Calculated properties

SOGGA gives a neutral Na vacancy in Na3Ca3AlSb4 in P63mc (44-atom cell) a calculated largest gap near EF of 0.249 eV and a calculated energy separation between the highest filled and lowest empty states of 0.000 eV.